Task: estimate the DFT-HSE06 result for Pb4HgS5 in I4.
Answer: calculated band gap 1.0 eV

Q: What does HSE06+D3(BJ) give for C6F8O4 in P-1?
A: The calculated band gap is 4.4 eV.

Task: estimate the DFT-HSE06 result for NaLiRaSnS4 in I-4.
Answer: calculated band gap 3.8 eV

Q: What does rVV10 give for GeBr4 (tetrabromogermane) in I-42m (1.5 GPa)?
A: The calculated band gap is 2.1 eV.

Q: What does WC give for delta-tungsten mononitride (+6.75% shear deformation between [0001] and [1-100])?
A: The calculated band gap is 0.0 eV.

Q: What does DFT-HSE06 give for AgHF2 (silver hydrogen difluoride) in P63/mmc (+2.4% biaxial (0001) strain at constant perpendicular cell length)?
A: The calculated band gap is 3.8 eV.

Q: What does DFT-HSE06 give for ZrNbSi2Bi2 in P4mm (+1.2% strain applied along the [001] axis)?
A: The calculated band gap is 0.0 eV.

Q: What does HSE06+D3(BJ) give for GeF2O3S2 in P3121?
A: The calculated band gap is 2.0 eV.

Q: What does HSE12s give for RbLa2TlSe4 in P-6m2?
A: The calculated band gap is 2.6 eV.

Task: estimate the PBEsol+DMFT result for Ni2W2Si3Ge in P4mm (+1.5% shear deformation between [100] and [001]).
Answer: calculated band gap 0.0 eV

Task: estimate the DD-r²SCANH result for PbB2ZrO6 in R-3 (12 GPa).
Answer: calculated band gap 6.0 eV

Q: What does DFT-HSE06 give for wolframite-type indium orthoniobate?
A: The calculated band gap is 4.9 eV.

Q: What does DFT-HSE06 give for Ag2CdGeSe3Te in Cm?
A: The calculated band gap is 0.7 eV.

Q: What does DFT-HSE06 give for Cs2InBiI6 in R3 (+2.25% shear deformation between [1-100] and [0001]) (remark: doubtful: the cells may differ in a second way, such as a distortion that only some of them made, so their differences needn't come from the stated change)?
A: The calculated band gap is 0.8 eV.

Q: What does HSE12 give for ZrNi2Si2 in I4/mmm ((100) plane strained biaxially by +2%)?
A: The calculated band gap is 0.0 eV.

Task: estimate the HSE06+D3(BJ) result for C4H6AuF6N2P in Pa-3 (-1% strain applied along the [110] axis).
Answer: calculated band gap 5.8 eV

Q: What does DFT-r2SCAN give for VZn5Ag2 in I4/mmm?
A: The calculated band gap is 0.0 eV.

Task: estimate the HSE06+D3 result for HfS3 (hafnium trisulphide) in P21/m (+0.5% strain applied along the [010] axis).
Answer: calculated band gap 2.0 eV
In the lab, unstrained HfS3 (ZrSe3 type, P21/m) shows an optical gap of 2.8 eV (optical absorption).

Task: estimate the DFT-r2SCAN result for Zr6AlCrO2 in Amm2 (2 GPa).
Answer: calculated band gap 0.0 eV

Task: estimate the DFT-HSE06 result for SnBe3S3Se in Pmm2.
Answer: calculated band gap 0.7 eV

Task: estimate the DSH result for C8H10 in P21/c (2 GPa).
Answer: calculated band gap 6.6 eV

Q: What does HSE12s give for SnGeSSe3 in P3m1 (+2.4% biaxial strain in the (0001) plane)?
A: The calculated band gap is 0.7 eV.

Q: What does OFR2 give for LaAlO in P4/nmm ((001) plane strained biaxially by +1%)?
A: The calculated band gap is 0.0 eV.

Task: estimate the DFT-PBEsol result for CaNi2Ga in P63/mmc.
Answer: calculated band gap 0.0 eV